DFT results

Mg2ZnS2Se in Cmc2_1 / GGA-PBEsol / ⟨ε∞⟩ 4.926 / orientationally averaged refractive index in the long-wavelength limit 2.220